Calculated properties

formula  symmetry  method  result
cadmium indium chromium sulfide (CdInCrS4)  Imma  DFT-r2SCAN  main component Vzz of the EFG tensor at Cd 1.97 ×10²¹ V/m²; EFG asymmetry (Cd) 0.07; main component Vzz of the EFG tensor at In 4.39 ×10²¹ V/m²; EFG asymmetry (In) 0.60; size of the In NMR quadrupolar coupling CQ 81.9 MHz; highest nuclear quadrupole resonance frequency of indium 13.2 MHz
Ba3CoN2F  P4/mmm  DFT-r2SCAN  main component Vzz of the EFG tensor at Co -8.78 ×10²¹ V/m²; EFG asymmetry (Co) 0.00; size of the Co NMR quadrupolar coupling CQ 89.2 MHz; highest nuclear quadrupole resonance frequency of cobalt 19.1 MHz; main component Vzz of the EFG tensor at N -2.06 ×10²¹ V/m²; EFG asymmetry (N) 0.00
LaCo9Ga4 intermetallic  I4/mcm  DFT-r2SCAN  main component Vzz of the EFG tensor at La -4.02 ×10²¹ V/m²; EFG asymmetry (La) 0.00; size of the La NMR quadrupolar coupling CQ 20.0 MHz; highest nuclear quadrupole resonance frequency of lanthanum 4.29 MHz; main component Vzz of the EFG tensor at Ga -4.92 ×10²¹ V/m²; EFG asymmetry (Ga) 0.35
C8H24Cl4N2Pd  P42/mnm  r²SCAN+rVV10  main component Vzz of the EFG tensor at N -0.018 ×10²¹ V/m²; EFG asymmetry (N) 0.00; size of the N NMR quadrupolar coupling CQ 0.0091 MHz; highest nuclear quadrupole resonance frequency of nitrogen 0.0068 MHz; main component Vzz of the EFG tensor at C 4.15 ×10²¹ V/m²; EFG asymmetry (C) 0.04
YAuO3  Pbcm  DFT-r2SCAN  main component Vzz of the EFG tensor at Y 6.54 ×10²¹ V/m²; EFG asymmetry (Y) 0.69
Cs2RbGe2Br7  C2/m  r²SCAN+rVV10  main component Vzz of the EFG tensor at Cs -1.61 ×10²¹ V/m²; EFG asymmetry (Cs) 0.27; size of the Cs NMR quadrupolar coupling CQ 0.133 MHz; highest nuclear quadrupole resonance frequency of cesium 0.028 MHz; main component Vzz of the EFG tensor at Rb 0.57 ×10²¹ V/m²; EFG asymmetry (Rb) 0.27
Rb2CuBr3Cl  Immm  r²SCAN+U+rVV10  main component Vzz of the EFG tensor at Rb -0.25 ×10²¹ V/m²; EFG asymmetry (Rb) 0.16; size of the Rb NMR quadrupolar coupling CQ 0.793 MHz; highest nuclear quadrupole resonance frequency of rubidium 0.398 MHz; main component Vzz of the EFG tensor at Cu 8.15 ×10²¹ V/m²; EFG asymmetry (Cu) 0.09
perovskite gadolinium nickelate  Pnma  r²SCAN+U  main component Vzz of the EFG tensor at Gd -12.1 ×10²¹ V/m²; EFG asymmetry (Gd) 0.26; size of the Gd NMR quadrupolar coupling CQ 371 MHz; highest nuclear quadrupole resonance frequency of gadolinium 188 MHz